DFT results

GGA-PBE gives a zinc-blende Si₀.₅Ge₀.₅(110) slab (H-terminated 11.9 Å slab) a nucleus-to-nucleus film thickness excluding hydrogen atoms of 9.850 Å and a shortest distance between non-H atoms of 2.410 Å.